| Formula | Symmetry | Functional | Remark | Calculated band-gap energy [eV] |
|---|---|---|---|---|
| trigonal PtHfSe3Te | P3m1, trigonal | optB88-vdW | doubtful: the gap is so narrow that the bands may be crossed or inverted | 0.0 |